DFT results

r2SCAN+rVV10 with HSE06 band edges predicts that a cubic Cs2GeF6(110)/orthorhombic LaYO3(001) heterostructure has a VBO (Cs2GeF6 relative to LaYO3) of -5.82 eV and a CBO (Cs2GeF6 relative to LaYO3) of -3.38 eV.
r2SCAN with hybrid band edges gives amorphous Ga2O3 on GaP (remark: a learned potential made the glass; this method failed its lab check) an electron injection barrier of -0.652 eV and a hole injection barrier of 3.101 eV.
r2SCAN+rVV10 predicts that V-terminated SrVO3(001) (cubic perovskite structure) covered by CuZn(110) has a W_sep of 1.07 J/m², a work of adhesion (capped at twice the metal surface energy) of 1.07 J/m², an equilibrium contact angle of 110 deg and an interlayer distance at the interface of 2.16 Å.
r²SCAN gives a crystalline MoRu gate electrode on amorphous ZrO2, with 2 O/nm² at the interface (remark: a learned potential made the glass) a Φ_m of the separated electrode of 4.928 eV and a work of separation W_sep without relaxation of 2.811 J/m².